Compound	Space group	Case	Method	Remark	Result
AlAuTe2	R-3m	-	r2SCAN	-	formation energy -0.26 eV atom⁻¹
Ca4Cd4Si3Ge	I4mm	-	PET-OMat-S (machine-learned potential)	-	speed of sound (shear waves, polycrystal) 2.560 km/s; θD from elastic constants 294.3 K
Ir2SnTi	I4/mmm	-	r2SCAN	-	average DOS within approximately ±0.4 eV of the Fermi level 0.354 states/eV per atom; ω_max(Γ) of the simulation cell 308.9 cm^-1
RbK2ReO4	I-4	at 5 GPa	PBEsol	-	low-frequency dielectric constant 6.8
MgCdS2	P-4m2	-	LAK	-	volume per atom 24.6 Å^3/atom
AsLaPt	I4_1md	-	PBEsol	-	volume per atom 22.1 Å^3/atom
IrO4Ru	Cmmm	1 + 1 superlattice	PBEsol	-	λ 0.194; electronic mean free path at room temperature 12.74 nm
BaCu2Ni3	P6/mmm	-	PBEsol	-	lowest optical-branch frequency at the BZ center (negative for an imaginary mode) 62.03 cm^-1; basal-plane ρe-ph at room temperature 25.09 uOhm cm; phonon-induced electrical resistivity in the c direction at room temperature 18.60 uOhm cm; λ 0.130; electronic mean free path at room temperature 10.72 nm
Hg5Se4Te	R3m	-	LDA	doubtful: it includes the strain energy of another functional's geometry	formation energy -0.14 eV atom⁻¹
Cu2CdSiSe4	Pmn21	+1% uniaxial strain along [100]	DD-PBE0	-	calculated bandgap 1.29 eV
CuHfSc4	P4/mmm	-	HSE06	-	calculated bandgap 0.00 eV
OSc2Sn	R-3m	-	SevenNet-0 (machine-learned potential)	-	formation energy -1.74 eV atom⁻¹
Ag2CdTe4Ti	I-42m	-	r2SCAN	doubtful	CBM effective mass 0.87 m₀
Co2FeRuSc2Zr2	I4mm	-	PBEsol	-	volume per atom 15.4 Å^3/atom
O8Sn3Zr	I-42m	-	MS-PBEl	-	volume per atom 11.7 Å^3/atom
rhombohedral double perovskite Ba2BiO6Sb	-	-	PBEsol	-	low-frequency dielectric constant 32.0